DFT results

| crystal | space group | system | functional | remark | result |
|---|---|---|---|---|---|
| Zn3Al2S5Se | R3 | - | DFT-PBEsol | - | wavenumber of the lowest-lying optical phonon at the Brillouin zone centre (negative if imaginary) 74.94 cm⁻¹; ⟨ε_∞⟩ 5.755; isotropically averaged refractive index n(λ → ∞) 2.399; linear birefringence (e-ray index minus o-ray index) 0.024 |
| ordered In0.75Ga0.25As0.75Sb0.25 | Pm | -1.5% uniaxial strain along [001] | PET-OMat-S (machine-learned potential) | - | wavenumber of the lowest-lying optical phonon at the Brillouin zone centre (negative if imaginary) 32.82 cm⁻¹ |
| SrZrSeO6 | P312 | - | DFT (r2SCAN) | - | wavenumber of the lowest-lying optical phonon at the Brillouin zone centre (negative if imaginary) 70.22 cm⁻¹; ⟨ε_∞⟩ 3.561; isotropically averaged refractive index n(λ → ∞) 1.887; linear birefringence (e-ray index minus o-ray index) -0.261 |
| ordered In0.2Ga0.6Al0.2N | R3m | - | hybrid DFT (HSE06) | - | wavenumber of the lowest-lying optical phonon at the Brillouin zone centre (negative if imaginary) 71.18 cm⁻¹ |
| GaGeSbSe4 | R3m | on the lattice of ScGeSbSe4 | rVV10 | - | wavenumber of the lowest-lying optical phonon at the Brillouin zone centre (negative if imaginary) 22.42 cm⁻¹ |
| Ir3Cu | Pmmm | - | hybrid DFT (HSE06) | - | wavenumber of the lowest-lying optical phonon at the Brillouin zone centre (negative if imaginary) 108.2 cm⁻¹ |
| ZnAl2SnN4 | I-42m | - | BEEF-vdW | - | wavenumber of the lowest-lying optical phonon at the Brillouin zone centre (negative if imaginary) 161.6 cm⁻¹ |
| BaMoAsO6 | P312 | - | DFT-PBEsol | doubtful | wavenumber of the lowest-lying optical phonon at the Brillouin zone centre (negative if imaginary) 85.57 cm⁻¹ |